According to r2SCAN meta-GGA, orthorhombic ordered Hf₀.₅Zr₀.₅ (space group Pmma, No. 51) has a formation enthalpy of 0.01 eV per atom. According to r2SCAN+rVV10, orthorhombic ZnIBr (space group P222₁, No. 17) has a net spin moment of 0.00 Bohr magnetons per atom. According to r2SCAN meta-GGA, rhombohedral CaMgP₂ (space group R-3m, No. 166) has a formation enthalpy of -0.60 eV per atom. According to r2SCAN meta-GGA, tetragonal Hf₃Pd₄Bi₄ (space group I-42m, No. 121) has a volume per atom of 24.0 A^3/atom. At the DFT (PBEsol) level, rock-salt ThC (space group Fm-3m) shows a phonon-limited electrical resistivity at room temperature in the lowest-resistivity direction of 34.19 μΩ-cm, a ratio of the resistivity along the least conductive direction to that along the most conductive of 1.00, a phonon contribution to the electrical resistivity at 77 K (Ziman formula) of 2.75 μΩ-cm, a temperature coefficient of resistivity (TCR) due to electron-phonon scattering at room temperature of 0.41 % per K, a Drude relaxation time at room temperature of 8.2 fs and an unscreened plasma energy ħω_p calculated with the PBEsol functional of 4.17 eV. At the DFT (PBE) level, rhombohedral Sr₃Au₂Te₂ (space group R-3m, No. 166) shows a density ρ of 6.54 g/cm³, a signed distance to the hull of all other phases (positive above) of 16 meV atom⁻¹, a crystal binding energy relative to isolated atoms of 3.55 eV per atom and a DOS at EF of 0.10 per eV per atom. According to r2SCAN meta-GGA, trigonal BiGeSbO₆ (space group P312, No. 149) has a hole effective mass in the heaviest direction of 0.80 mₑ, a VB1–VB2 splitting at the VBM of 1.47 eV, a smallest splitting between the lowest and next conduction bands near the conduction band minimum of 1.62 eV and a minimum VB1–VB2 splitting over states near the VBM of 1.25 eV. At the r2SCAN+rVV10 level, AgAlGeSe4 (space group I-4) shows a signed distance to the hull of all other phases (positive above) of 41 meV atom⁻¹ and a crystal binding energy relative to isolated atoms of 3.61 eV per atom. At the r2SCAN+rVV10 level, orthorhombic CsNaHfSe₃ (space group Cmcm, No. 63) shows a net spin moment of 0.00 Bohr magnetons per atom. According to r2SCAN+rVV10, Pb2P2Se6 (space group R-3) has a formation enthalpy of -0.37 eV per atom. At the PBEsol, for the best-conducting or the mean polarisation level, orthorhombic ZrAlSb (space group Pnma, No. 62) (wavelength: 633, thickness: 10) shows a lowest plasmon energy for the electric field along the most conductive direction or averaged over directions of 16.26 eV. At the r2SCAN+rVV10, from the Fermi surface level, orthorhombic AgZrTe₅ (space group Cmcm, No. 63) shows a ⟨ωp⟩ of 3.41 eV.